Simulation summary

r²SCAN+rVV10 predicts that a C atom (bonded to N and Al of the surface) of reacted CF2 (split into C (on Al and N) and 2 × F (on Al)) on AlN(0001) surface with three F atoms per four surface Al atoms (at a coverage of 1.00/nm²) (remark: the slab has an unscreened polarization field; other products may be lower) has a d(C–N_surf) of 1.16 Å, a d(C–Al_surf) of 2.01 Å and a height h above the top non-H atom of the adsorbate-free slab of -0.2 Å.